{"formula": "Sr2Ni2Al", "sg": "Immm", "xc": "MACE-MPA-0 (machine-learned potential)", "lowest optical phonon at the zone centre (negative if imaginary) [cm⁻¹]": 95.04}
{"formula": "cubic Zr4C", "sg": "Pm-3m", "xc": "PET-OMat-S (machine-learned potential)", "lowest optical phonon at the zone centre (negative if imaginary) [cm⁻¹]": 136.9}
{"formula": "orthorhombic Cs2PdF3I", "sg": "Amm2", "xc": "PET-MAD-S 1.6 (machine-learned potential)", "lowest optical phonon at the zone centre (negative if imaginary) [cm⁻¹]": 50.37}
{"formula": "orthorhombic ZrTa4", "sg": "Fmmm", "xc": "EAM (force field)", "lowest optical phonon at the zone centre (negative if imaginary) [cm⁻¹]": 42.19}
{"formula": "tetragonal carbon disulfide (CS2)", "sg": "P42/mnm", "case": "+0.75% biaxial strain in the (001) plane", "xc": "r2SCAN+D3(BJ)", "lowest optical phonon at the zone centre (negative if imaginary) [cm⁻¹]": 53.89}
{"formula": "monoclinic Sr2Pd2TeSeO12", "sg": "C2", "xc": "PBEsol", "lowest optical phonon at the zone centre (negative if imaginary) [cm⁻¹]": 62.17, "mean electronic relative permittivity": 5.023, "long-wavelength refractive index (mean over directions)": 2.241}
{"formula": "hexagonal UFeSn", "sg": "P-62m", "xc": "PET-OMat-S (machine-learned potential)", "lowest optical phonon at the zone centre (negative if imaginary) [cm⁻¹]": 46.50}
{"formula": "orthorhombic ZrTa2Ti3Ge2Si", "sg": "Amm2", "xc": "MACE-MPA-0 (machine-learned potential)", "lowest optical phonon at the zone centre (negative if imaginary) [cm⁻¹]": 91.83}